First-principles data

* Ag2Cr2SbS6 (space group #12), at 300 K: DFT (r2SCAN) phononic part of the thermal conductivity 5.2 W m-1 K-1, kL (no isotope scattering) 5.3 W m-1 K-1, phonon thermal conductivity κph in grains of size 100 nm 3.7 W m-1 K-1, lattice thermal diffusivity (D_lat) 3.2 mm²/s, CV per unit volume 1.64 MJ/(m³ K), Cv-weighted anharmonic phonon linewidth as % of frequency 3.1
* InGeSbO6 (space group P42nm): DFT (r2SCAN) root mean square atomic displacement (O, ∥ c, 298 K) 0.062 Å, root mean square atomic displacement (O, ⊥ c, 298 K) 0.077 Å
* PbZrO3 (space group Amm2), electrons: r2SCAN + SOC Seebeck coefficient at 600 K and a carrier concentration of 1e+18 cm⁻³ -532 uV/K, Seebeck coefficient at 600 K and a carrier concentration of 1e+19 cm⁻³ -335 uV/K, Seebeck coefficient at 600 K and a carrier concentration of 1e+20 cm⁻³ -153 uV/K, Seebeck coefficient at 600 K and a carrier concentration of 1e+21 cm⁻³ -47 uV/K
* AuInCr4S8 (space group #216), at 300 K: DFT (r2SCAN) phononic part of the thermal conductivity 3.3 W m-1 K-1, kL (no isotope scattering) 3.4 W m-1 K-1, phonon thermal conductivity κph in grains of size 100 nm 2.4 W m-1 K-1, lattice thermal diffusivity (D_lat) 1.7 mm²/s, CV per unit volume 1.93 MJ/(m³ K), Cv-weighted anharmonic phonon linewidth as % of frequency 1.5
* CuWO4 (space group P-1), at 300 K: DFT (r2SCAN) median mean free path (MFP) of heat-conducting phonons 39 nm, median velocity of the phonons responsible for heat conduction 2.6 km/s, median lifetime of the phonons responsible for heat conduction 13 ps
* Tl2HgSnTe4 (space group #121), conduction-band electrons: HSE06 + SOC Seebeck coefficient at 900 K and a carrier concentration of 1e+18 cm⁻³ -206 uV/K, Seebeck coefficient at 900 K and a carrier concentration of 1e+19 cm⁻³ -300 uV/K, Seebeck coefficient at 900 K and a carrier concentration of 1e+20 cm⁻³ -183 uV/K, Seebeck coefficient at 900 K and a carrier concentration of 1e+21 cm⁻³ -81 uV/K
* CoGa2Se4 (space group #82): r2SCAN and PBEsol+U electronic part of the relative permittivity (εel) 8.69, vibrational part of the static dielectric constant 2.43, refractive index (RI) 2.95, optical birefringence 0.065, sub-bandgap reflectance 0.243, electronic polarizability volume 28.7 Å³ per formula unit
* lithium tetrafluoroborate (space group #152): DFT (r2SCAN) Kurtz–Perry effective second-harmonic generation coefficient dKP 0.05 pm/V, largest nonlinear optical coefficient d with fundamental and second harmonic polarised in the same direction 0.07 pm/V, Miller's delta 0.155 pm/V
* La3Ta2N5Se2 (space group #139): HSE06 + SOC S_undoped(600 K) -292 uV/K, S_undoped(900 K) -210 uV/K
* barium disulfide (space group #15): r2SCAN + SOC S_undoped(900 K) with DOS scattering -1066 uV/K
* ZnBeS2 (space group Cm): DFT (r2SCAN) E_f -1.1 eV atom⁻¹
* Sr2Pd3O8 (space group #12): DFT (r2SCAN) frequency of the most intense IR-active phonon 494 1/cm, intensity of the strongest infrared line 1782 km/mol, summed IR intensity ΣI_IR 7520 km/mol, ωLO,max 655 1/cm
* Fe3Ge2 (space group #166): DFT (r2SCAN) percent expansion of the a axis for 1% volume expansion 0.32, percent change in lattice parameter c per 1% change in volume 0.36
* NaCoF3 (space group #62): r2SCAN+U and HSE06 ωLO,max 524 1/cm
* Cu2HgSiSe2S2 (space group #5): DFT (r2SCAN) minimum Si–S interatomic distance 2.16 Å, minimum Cu–S interatomic distance 2.28 Å, minimum Si–Se interatomic distance 2.30 Å, minimum Hg–S interatomic distance 2.61 Å
* MgTiO3 (space group P-1), at 300 K: DFT (r2SCAN) median vg of heat-carrying phonons along the κ_max direction 3.5 km/s, median lifetime of the phonons responsible for heat conduction along the easiest heat-flow direction 12 ps
* gallium(III) telluride (space group #9), conduction-band electrons: HSE06 + SOC maximum S²σ/τ at 300 K for abs(S) ≥ 100 μV/K 9.5 ×10¹⁰ W/(m K² s)
* AgCdGaTe3 (space group #8): DFT (r2SCAN) single-axis r.m.s. amplitude of vibration of Te at 0 K 4.3 pm, single-axis r.m.s. amplitude of vibration of Te at 300 K 13.6 pm
* monoclinic yttrium oxide, hole-type charge carriers: r2SCAN + SOC Seebeck coefficient at 600 K and a carrier concentration of 1e+18 cm⁻³ 813 uV/K, Seebeck coefficient at 600 K and a carrier concentration of 1e+19 cm⁻³ 615 uV/K, Seebeck coefficient at 600 K and a carrier concentration of 1e+20 cm⁻³ 417 uV/K, Seebeck coefficient at 600 K and a carrier concentration of 1e+21 cm⁻³ 227 uV/K
* K6CoSe4 (space group #186): r2SCAN+rVV10 root-mean-square displacement of K along one axis at 0 K 0.066 Å, root-mean-square displacement of Co along one axis at 0 K 0.049 Å, root-mean-square displacement of Se along one axis at 0 K 0.050 Å
* wurtz-kesterite Ag2CdSnS4: r2SCAN+rVV10 and r2SCAN frequency of the most intense IR-active phonon 348 1/cm, intensity of the strongest infrared line 220 km/mol, summed IR intensity ΣI_IR 1861 km/mol, ωLO,max 365 1/cm
* Ag2AuF3 (space group #12): DFT (r2SCAN) (remark: has imaginary modes) wavenumber of the most imaginary phonon mode -71 1/cm
* LiAg3Ir2O6 (space group C2/m): DFT (r2SCAN) average phonon frequency ⟨ω⟩ 302 1/cm, ΘD from the first moment of the phonon DOS 580 K, maximum phonon gap width Δω_max 99 1/cm, zero-point vibrational energy 56.3 meV per atom, specific heat cv at 298 K 0.299 J/(g K)
* Ni2HfSb (space group #194): DFT (r2SCAN) root-mean-square displacement of Ni along one axis at 0 K 0.044 Å, root-mean-square displacement of Hf along one axis at 0 K 0.031 Å, root-mean-square displacement of Sb along one axis at 0 K 0.034 Å
* Cs2Te5 (space group #63): r2SCAN + SOC (remark: The undoped crystal's own electrons and holes change the coefficient by 10 μV/K or more up to 10¹⁸ per cm³ at 600 K and up to 10¹⁹ at 900 K, and the second set's often at heavier doping and lower temperature too. Those values, of which some even have their sign reversed, hang on the gap, and on giving electrons and holes the same relaxation time. r2SCAN usually makes a gap too narrow. HSE06 gives these bands a gap of 0.83 eV) ratio of a-axis electrical conductivity to relaxation time at 300 K without doping 0.00011 ×10¹⁸ per Ω m s, ratio of a-axis electrical conductivity to relaxation time at 600 K without doping 0.032 ×10¹⁸ per Ω m s, ratio of a-axis electrical conductivity to relaxation time at 900 K without doping 0.24 ×10¹⁸ per Ω m s, conductivity-to-relaxation-time ratio (undoped, b direction, 300 K) 0.00024 ×10¹⁸ per Ω m s, conductivity-to-relaxation-time ratio (undoped, b direction, 600 K) 0.082 ×10¹⁸ per Ω m s, conductivity-to-relaxation-time ratio (undoped, b direction, 900 K) 0.88 ×10¹⁸ per Ω m s
* SrMg2FeH8 (space group P-3m1): hybrid DFT (HSE06) electronic part of the relative permittivity (εel) 4.01, refractive index (RI) 2.00, optical birefringence 0.053, sub-bandgap reflectance 0.111, electronic polarizability volume 13.5 Å³ per formula unit
* CaBiGaB2O7 (space group #35), conduction-band electrons: r2SCAN + SOC Seebeck coefficient at 300 K and a carrier concentration of 1e+18 cm⁻³ -576 uV/K, Seebeck coefficient at 300 K and a carrier concentration of 1e+19 cm⁻³ -380 uV/K, Seebeck coefficient at 300 K and a carrier concentration of 1e+20 cm⁻³ -201 uV/K, Seebeck coefficient at 300 K and a carrier concentration of 1e+21 cm⁻³ -84 uV/K
* ottemannite Sn2S3 (space group Pnma): r2SCAN+rVV10 dω/dP of the highest-frequency phonon 5.5 cm-1/GPa, −∂ln ν/∂ln V for the topmost phonon mode 0.46, minimum mode Grüneisen parameter γ_min (ω ≥ 50 cm-1) -0.69, incompressibility 27 GPa
* PdSe2O5 (space group C2/c), electrons: r2SCAN + SOC (remark: The undoped crystal's own electrons and holes change the coefficient by 10 μV/K or more up to 10¹⁸ per cm³ at 900 K, and the second set's often at heavier doping and lower temperature too. Those values hang on the gap, and on giving electrons and holes the same relaxation time. r2SCAN usually makes a gap too narrow. HSE06 gives these bands a gap of 2.84 eV) maximum PF/τ at 300 K 10 ×10¹⁰ W/(m K² s), maximum PF/τ at 600 K 19 ×10¹⁰ W/(m K² s), maximum PF/τ at 900 K 23 ×10¹⁰ W/(m K² s)
* Mg2Ta2O7 (space group #2): DFT (r2SCAN) average self-force constant of Mg 186 N/m, average self-force constant of Ta 574 N/m, average self-force constant of O 249 N/m
* PuTe (space group Fm-3m): r2SCAN+rVV10 net spin moment 0.0 μB/atom
* ScPSe4 (space group #2), conduction-band electrons: HSE06 + SOC Seebeck coefficient at 900 K and a carrier concentration of 1e+18 cm⁻³ -648 uV/K, Seebeck coefficient at 900 K and a carrier concentration of 1e+19 cm⁻³ -450 uV/K, Seebeck coefficient at 900 K and a carrier concentration of 1e+20 cm⁻³ -254 uV/K, Seebeck coefficient at 900 K and a carrier concentration of 1e+21 cm⁻³ -84 uV/K